At the PBEsol+DMFT level, monoclinic Ru2SrS4O2 in C2 shows a largest screened d-shell local moment in the paramagnetic phase of 0.213 μ_B, a largest unscreened (instantaneous) d-shell local moment of 1.645 μ_B and a quasiparticle mass renormalisation of 1.172.
At the PBEsol+DMFT level, trigonal MoNaCsCl6 in P312 (-1.2% biaxial strain parallel to (0001)) shows a largest screened d-shell local moment in the paramagnetic phase of 1.873 μ_B and a largest unscreened (instantaneous) d-shell local moment of 2.264 μ_B.
At the PBEsol+DMFT level, trigonal MoW3S3Se5 in P3m1 shows a largest screened d-shell local moment in the paramagnetic phase of 0.000 μ_B and a largest unscreened (instantaneous) d-shell local moment of 1.749 μ_B.
According to PBEsol+DMFT, Nb2W2VC5 in P3m1 has a largest screened d-shell local moment in the paramagnetic phase of 0.283 μ_B, a largest unscreened (instantaneous) d-shell local moment of 1.753 μ_B and a quasiparticle mass renormalisation of 1.131.
According to PBEsol+DMFT, hexagonal InTi2 in P63/mmc has a largest screened d-shell local moment in the paramagnetic phase of 0.472 μ_B, a largest unscreened (instantaneous) d-shell local moment of 1.698 μ_B and a quasiparticle mass renormalisation of 1.377.
According to PBEsol+DMFT, hexagonal Sn2Cu2Ni in P-6m2 has a largest screened d-shell local moment in the paramagnetic phase of 0.026 μ_B, a largest unscreened (instantaneous) d-shell local moment of 0.911 μ_B and a quasiparticle mass renormalisation of 1.062.
At the PBEsol+DMFT level, orthorhombic nickel digermanide in Pnnm shows a largest screened d-shell local moment in the paramagnetic phase of 0.036 μ_B, a largest unscreened (instantaneous) d-shell local moment of 0.995 μ_B and a quasiparticle mass renormalisation of 1.097.
At the PBEsol+DMFT level, LaNi2Ga2 in I4/mmm (on the lattice of LaAg2Ga2) shows a largest screened d-shell local moment in the paramagnetic phase of 0.100 μ_B, a largest unscreened (instantaneous) d-shell local moment of 1.011 μ_B and a quasiparticle mass renormalisation of 1.222.
At the PBEsol+DMFT level, rhombohedral NbZrC2 in R-3m shows a largest screened d-shell local moment in the paramagnetic phase of 0.053 μ_B, a largest unscreened (instantaneous) d-shell local moment of 1.645 μ_B and a quasiparticle mass renormalisation of 1.037.
According to PBEsol+DMFT, tetragonal AlPd2Pt in P4/mmm (in the unit cell of PtPd2In) has a largest screened d-shell local moment in the paramagnetic phase of 0.035 μ_B, a largest unscreened (instantaneous) d-shell local moment of 0.731 μ_B and a quasiparticle mass renormalisation of 1.039.
At the PBEsol+DMFT level, hexagonal manganese carbodiimide in P-6m2 (in the unit cell of FeCN2) shows a largest screened d-shell local moment in the paramagnetic phase of 4.592 μ_B and a largest unscreened (instantaneous) d-shell local moment of 4.637 μ_B.
According to PBEsol+DMFT, FePdPt2 in P4/mmm (-1.5% uniaxial strain along [110]) has a largest screened d-shell local moment in the paramagnetic phase of 2.929 μ_B and a largest unscreened (instantaneous) d-shell local moment of 3.062 μ_B.
At the PBEsol+DMFT level, cubic NiHg in Pm-3m (-0.75% biaxial strain parallel to (001)) shows a largest screened d-shell local moment in the paramagnetic phase of 0.102 μ_B, a largest unscreened (instantaneous) d-shell local moment of 0.925 μ_B and a quasiparticle mass renormalisation of 1.533.
At the PBEsol+DMFT level, trigonal Ru2SrO6 in P-31m shows a largest screened d-shell local moment in the paramagnetic phase of 0.784 μ_B, a largest unscreened (instantaneous) d-shell local moment of 1.857 μ_B and a quasiparticle mass renormalisation of 1.921.
At the PBEsol+DMFT level, orthorhombic IrRuY in Imma shows a largest screened d-shell local moment in the paramagnetic phase of 0.172 μ_B, a largest unscreened (instantaneous) d-shell local moment of 1.564 μ_B and a quasiparticle mass renormalisation of 1.136.
At the PBEsol+DMFT level, CuAl2-type iron digermanide (+2.4% biaxial strain parallel to (110)) shows a largest screened d-shell local moment in the paramagnetic phase of 1.003 μ_B, a largest unscreened (instantaneous) d-shell local moment of 1.947 μ_B and a quasiparticle mass renormalisation of 2.690.
According to PBEsol+DMFT, WTiCN in R3m (at 7.5 GPa) has a largest screened d-shell local moment in the paramagnetic phase of 0.073 μ_B, a largest unscreened (instantaneous) d-shell local moment of 1.491 μ_B and a quasiparticle mass renormalisation of 1.047.
At the PBEsol+DMFT level, tetragonal MgPtRhHf in I-4m2 shows a largest screened d-shell local moment in the paramagnetic phase of 0.031 μ_B, a largest unscreened (instantaneous) d-shell local moment of 1.135 μ_B and a quasiparticle mass renormalisation of 1.030.
At the PBEsol+DMFT level, Li2Au2TiS4 in I-42m shows a largest screened d-shell local moment in the paramagnetic phase of 0.059 μ_B and a largest unscreened (instantaneous) d-shell local moment of 1.510 μ_B.
At the PBEsol+DMFT level, V2TaSn in Cmcm (-2.25% biaxial strain in the (001) plane) shows a largest screened d-shell local moment in the paramagnetic phase of 0.411 μ_B, a largest unscreened (instantaneous) d-shell local moment of 1.934 μ_B and a quasiparticle mass renormalisation of 1.450.
According to PBEsol+DMFT, Ni4InGe3 in Im-3m has a largest screened d-shell local moment in the paramagnetic phase of 0.049 μ_B, a largest unscreened (instantaneous) d-shell local moment of 0.951 μ_B and a quasiparticle mass renormalisation of 1.194.
At the PBEsol+DMFT level, NbAs in I41md shows a largest screened d-shell local moment in the paramagnetic phase of 0.000 μ_B, a largest unscreened (instantaneous) d-shell local moment of 1.732 μ_B and a quasiparticle mass renormalisation of 1.092.
At the PBEsol+DMFT level, tetragonal RhTa5 in P4/mmm shows a largest screened d-shell local moment in the paramagnetic phase of 0.036 μ_B, a largest unscreened (instantaneous) d-shell local moment of 1.256 μ_B and a quasiparticle mass renormalisation of 1.013.
At the PBEsol+DMFT level, hexagonal Ti2Si3 in P63/mmc shows a largest screened d-shell local moment in the paramagnetic phase of 0.121 μ_B, a largest unscreened (instantaneous) d-shell local moment of 1.611 μ_B and a quasiparticle mass renormalisation of 1.141.